Calculated properties

orthorhombic HfNiSi2 in No. 51 was studied in BLYP, where its D(E) averaged from about 0.2 eV below to about 0.2 eV above E_F equals 0.435 states/eV per atom.